Calculations on Ba-substituted polar orthorhombic HfO<sub>2</sub> with Ba on 3.12% of cation sites and 1.56% of the O sites vacant to compensate it ((001) epitaxial film, -2% biaxial strain, alloy modeled by one Hf<sub>31</sub>BaO<sub>63</sub> SQS) with r2SCAN+rVV10 yield a volume per cation site of 32.52 Å^3, a mean polar shift of the anions from ideal fluorite positions of 0.305 Å and a (σ<sub>xx</sub> + σ<sub>yy</sub>)/2 with z along the plane normal, tensile positive of -9.8 GPa. Calculations on the (O<sub>i</sub>–O<sub>i</sub>) defect complex in m-HfO<sub>2</sub> (defect charge +1, electron spin 1/2, point symmetry ~C1) with HSE06 hybrid DFT yield an integrated spin density summed over all Hf sites of -0.02 electrons and an integrated spin density summed over all O sites of 1.02 electrons. Calculations on the first transition state in the aqueous cleavage of the Hf-N bond of Hf(NH2)3-NHHf(NH2)3 (a cluster model of a nitrogen-rich nitride of Hf) by HCl (3 further explicit waters, etchant at 1 mol/L, its parts already together, a path on which the metal first binds the new group; at this point: Hf-Cl forms) with ωB97M-V/SMD//B3LYP-D4 (remark: the vibrations don't confirm a saddle) yield a Hf–N(leaving group) Wiberg bond index of 0.49, a central Hf atomic charge (IAO) of 1.57 e, an intrinsic atomic orbital (IAO) charge of the departing nitrogen of -0.95 e and a Wiberg bond order (WBO) of the forming hafnium–chlorine bond of 0.05. Calculations on Li<sub>Zn</sub> in InGaZnO<sub>4</sub> in P2/m, #10 (Ga and Zn ordered in rows, charge +1, spin 1, about C1 symmetry, nucleus: Li with 5 O at 1.90 to 2.30 Å, part of the defect, 1.97 Å from the atom with the most spin) with HSE06 hybrid DFT yield an isotropic hyperfine constant a(⁷Li) of -3.17 MHz, a lithium-7 axial hyperfine parameter (A∥ − a<sub>iso</sub>)/2 of 1.46 MHz, a ⁷Li quadrupole coupling constant (QCC) of -0.14 MHz, a Voronoi atomic spin population ρ of -0.010 electrons, a site-projected net spin of s character (PAW sphere) of -0.001 electrons and a site-projected net spin of p character (PAW sphere) of -0.002 electrons. Calculations on Mo<sub>Al</sub> in alpha-Al<sub>2</sub>O<sub>3</sub> in R-3c, #167 (charge state +3, free-carrier scattering neglected, directionally averaged) with PBEsol (partly with r2SCAN force constants) + T-matrix and Boltzmann transport (remark: the same calculation in r2SCAN missed its lab check on dopants that give free carriers; the defect's scattering is probably a little low; may not be converged in the phonon mesh) yield a n<sub>defect</sub> for a 10% reduction in κ<sub>L</sub> at 300 K of 1.7e+19 per cm³ and a n<sub>defect</sub> for a 50% reduction in κ<sub>L</sub> at 300 K of 2.7e+20 per cm³. Calculations on an In atom (bonded to 6 O at 2.14 to 2.36 Å) in amorphous In-Zn oxide (In:Zn = 1:3) (defect-free, quenched sample 4) with HSE06 on r2SCAN geometries (remark: such values missed their lab check, which had only other elements; a learned potential made the glass) yield a ¹¹⁵In quadrupolar coupling constant C_Q of -186 MHz. Calculations on Si<sub>N</sub> in InAl<sub>7</sub>N<sub>8</sub> in Cm, #8 (ordered-alloy cell, site 2a, Al coordination number 4, mean interatomic distance to these Al atoms 1.94 Å) with DD-RSH-CAM (remark: this method missed its lab check) yield a (0/+) defect level above the top of the valence band of 2.45 eV, a (0/+) defect level below the bottom of the conduction band of 2.77 eV, a (-/0) defect level above the top of the valence band of 3.13 eV and a (-/0) defect level below the bottom of the conduction band of 2.10 eV. Calculations on Li<sub>Al</sub> in zinc-blende AlAs in F-43m, #216 with DD-RSH-CAM (remark: a further charge may be stable) yield a highest thermodynamically stable charge state of 0.00 e and a lowest stable charge state q of -2 e. With LAK + Boltzmann transport with a constant relaxation time, we obtain for cubic SrNbO<sub>3</sub> (at the r2SCAN equilibrium geometry) (remark: the same calculation in r2SCAN missed its lab check on Hall coefficients for a constant mean free path) an ordinary low-field Hall coefficient R<sub>H</sub> at 295 K (negative for electrons) of -3.03 ×10⁻¹⁰ m³/C. With r2SCAN+rVV10//rev-vdW-DF2, we obtain for NH<sub>2</sub>/PtSi(011), Si-terminated (axes b < a < c) (slab area 1.58 × 10⁻¹⁴ cm² per cell) (remark: not checked against measurements) an E<sub>form</sub> per adsorbate (mean, 0.6 nm⁻², reference states NH<sub>3</sub>(g), H<sub>2</sub>(g)) of -1.35 eV, an E<sub>form</sub> per adsorbate (mean, 2.5 nm⁻², reference states NH<sub>3</sub>(g), H<sub>2</sub>(g)) of -1.36 eV and an E<sub>form</sub> per adsorbate (mean, 5.1 nm⁻², reference states NH<sub>3</sub>(g), H<sub>2</sub>(g)) of -1.36 eV. With ωB97M-V//r2SCAN+rVV10, we obtain for the reaction In-O-H* + Hf(NMe2)4 → In-O-Hf(NMe2)3* + HNMe2 (next cycle's ligand exchange; following O-H* + InMe3 → O-InMe2* + CH4 and then O-InMe2* + H2O → O-InMe(OH)* + CH4 and then O-InMe(OH)* + H2O → O-In(OH)2* + CH4; the grafted In is bonded to one O and one OH of the surface) on α-cristobalite SiO2(101) with 4.9 single silanols per nm² (1.63 nm² cell) (remark: not checked against measurements) an E<sub>ads</sub> before reaction (negative = bound) of -2.36 eV, a net reaction energy including product desorption, from separated reactants to separated products of -1.40 eV, a reaction energy at the most stable site found, from separated reactants to separated products of -1.70 eV, a pre-desorption reaction energy, from separated reactants to adsorbed products of -2.90 eV and an E<sub>des</sub> (product) of 1.50 eV. With HSE06 on r2SCAN geometries, we obtain for an O atom (bonded to 2 Ga and 1 Zn; 3.62 Å from the defect) at an O vacancy holding two H (charge +2; as one H on metal and a hydroxyl; the missing O was bonded to 2 In and 1 Ga; nearest metals Ga at 1.9 Å, In at 2.1 Å, In at 2.2 Å, Ga at 3.2 Å and Ga at 3.2 Å) in amorphous multicomponent oxide with In, Ga and Zn cations in a mole ratio of 1:3:2 (remark: such values missed their lab check; a learned potential made the glass) a ¹⁷O C_Q of 5.55 MHz. Calculations on substitutional Cl on the Cu site at the maximum of the generalized stacking fault energy (GSFE) curve for 1/2[1-10] slip on the (110) plane in Cu in Fm-3m, #225 with r2SCAN meta-GGA (remark: not checked against measurements) yield a segregation energy at the site closest to the fault plane (negative = bound) of -0.743 eV. With HSE06 hybrid DFT, we obtain for Sb<sub>Al</sub> in GaAl<sub>7</sub>N<sub>8</sub> in Cm, #8 (ordered alloy, Wyckoff position 4b, coordinated by 4 N at an average distance of 1.89 Å) (remark: a charge may not be stable) a PL FWHM (300 K, hole capture, initial charge +1) of 0.71 eV. With r2SCAN meta-GGA, we obtain for tetragonal (P42/nmc) HfO2 with Sr on 6.25% of the cation sites and compensating vacancies on 3.12% of the O sites (clamped to the polar phase's (111) plane at +2% biaxial strain, in its own lowest orientation, one quasi-random Hf30Sr2O62 cell) (remark: the same calculation in r2SCAN+rVV10 missed its lab check; the tetragonal cell is distorted, and is tetragonal only on average) a ⟨ε^S⟩, static relative permittivity of 28.3, a static permittivity normal to the film at fixed strain, with its fourfold axis at about 55° to the film's normal of 23.4, a minimum principal value of the static relative permittivity tensor at fixed strain of 22.6, an intermediate principal value of the clamped static dielectric tensor of 29.5 and a maximum principal static dielectric constant, strain-clamped of 32.7. Calculations on the aqueous cleavage of the Si-O bond of Si(OH)F2-OSiH3 (a cluster model of SiO2) by H2PO4⁻ (3 further explicit waters, etchant at 1 mol/L, associative path) with LC-ωPBE-D3(BJ)/SMD//B3LYP-D4 (remark: this method missed its lab check; the change with temperature is unreliable) yield a log10 of the per-bond transition state theory rate in s⁻¹ at 80 °C in 1 M etchant of 6.8 and a log10 of the per-bond transition state theory rate in s⁻¹ at 160 °C in 1 M etchant of 6.2.